FeNiSi in Pnma, (210) surface by DFT-r2SCAN → surface energy 1.90 J/m^2
Sr2Ca2MnTiGe2O12 in P1, (100)-oriented surface by DFT-r2SCAN (remark: may be polar) → surface energy 1.29 J/m^2
Os2TaAl in P-3m1, (11-21) surface by DFT-r2SCAN → surface energy 3.16 J/m^2
TcRu3 in P63/mmc, (0001)-oriented surface by DFT-r2SCAN → surface energy 2.78 J/m^2
LiBiSe2 in R-3m, (10-17)-oriented surface by r2SCAN+rVV10 → surface energy 0.45 J/m^2
W2Fe6C in Pmmm, (110) surface by DFT-r2SCAN → surface energy 2.79 J/m^2
MnAl2 in C2/c, (001)-oriented surface by DFT-r2SCAN → surface energy 1.17 J/m^2
GdFe3B2 in P6/mmm, (11-20) surface by DFT-r2SCAN (remark: perhaps lowered by a distortion) → surface energy 1.83 J/m^2
T2-MgAl2C2, (01-12)-oriented surface by DFT-r2SCAN → surface energy 1.75 J/m^2
Be3Zn3P4 in Pm, (10-2)-oriented surface by DFT-r2SCAN (remark: may be polar) → surface energy 0.60 J/m^2
TlAgMoS4 in I-4, (130)-oriented surface by r2SCAN+rVV10 (remark: perhaps lowered by a distortion) → surface energy 0.27 J/m^2
K3MgHf2Ti2Te10 in P-1, (111)-oriented surface by DFT-r2SCAN → surface energy 0.28 J/m^2
aluminum thiophosphate in I222, (012)-oriented surface by r2SCAN+rVV10 → surface energy 0.13 J/m^2
MnThO3 in Pnma, (110) surface by r2SCAN+U → surface energy 1.18 J/m^2
CuBeO2 in P42/mmc, (100)-oriented surface, alternative termination by DFT-r2SCAN (remark: may be polar) → surface energy 1.51 J/m^2
Pm3Sc3Tl2C2 in R-3m, (11-23)-oriented surface by DFT-r2SCAN → surface energy 1.35 J/m^2
Al2GeS in I-42d, (110)-oriented surface by DFT-r2SCAN → surface energy 0.77 J/m^2
MgTiTa2N4 in Pmma, (100) surface by DFT-r2SCAN → surface energy 2.81 J/m^2
Hf2Si in Fddd, (113) surface by DFT-r2SCAN → surface energy 2.46 J/m^2
K3SbTe3Se in R3m, (13-41)-oriented surface by r2SCAN+rVV10 → surface energy 0.33 J/m^2
SnSiSe3 in Ibam, (710)-oriented surface by r2SCAN+rVV10 (remark: perhaps lowered by a distortion) → surface energy 0.14 J/m^2
NaLiHgO2 in P4/nmm, (100) surface by DFT-r2SCAN → surface energy 0.19 J/m^2
Be4P2S in I-4m2, (105)-oriented surface by r2SCAN+rVV10 → surface energy 1.02 J/m^2
Sr2CoPd2Si in C2/m, (110)-oriented surface by DFT-r2SCAN → surface energy 0.54 J/m^2
FeB-type MnB in Pnma, (210) surface by DFT-r2SCAN → surface energy 2.48 J/m^2
Mg2SiO3(OH)2 in P31m, (10-12)-oriented surface by r2SCAN+rVV10 (remark: perhaps lowered by a distortion) → surface energy 1.86 J/m^2
Fe4Rh3Pd in P4/mmm, (103)-oriented surface by DFT-r2SCAN → surface energy 2.04 J/m^2
Ti4V4N7 in I4/mmm, (001)-oriented surface by DFT-r2SCAN → surface energy 1.54 J/m^2
Li3GeS2 in P2/m, (101) surface by DFT-r2SCAN → surface energy 0.52 J/m^2
MnFe3 in Fm-3m, (211) surface by DFT-r2SCAN → surface energy 2.23 J/m^2
Pt3AlO2 in R-3m, (01-12)-oriented surface by DFT-r2SCAN → surface energy 1.46 J/m^2
Cs8O(N3)3(SeO4)F in P1, (11-1)-oriented surface by r2SCAN+rVV10 (remark: perhaps lowered by a distortion) → surface energy 0.26 J/m^2